Simulation summary

Task: estimate the r2SCAN+rVV10 result for a free-standing (010) film of 6 cation layers cut from non-polar orthorhombic (Pbcn) Hf0.5Zr0.5O2 (indexed on a 4.9 × 5.7 × 5.2 Å cell, Hf and Zr in alternate planes, with 1 H2O taken up on each face per 26 Å² cell) (remark: not checked against measurements; it may have no barrier to the lower form; sensitive to the arrangement of H; only metastable).
Answer: mean bond length of H2O with 1 nearest-neighbour cation at the face of lower vacuum energy 2.26 Å and mean net charge per H2O from Bader analysis (bound to 1 cation, lower-vacuum-level face) 0.01 e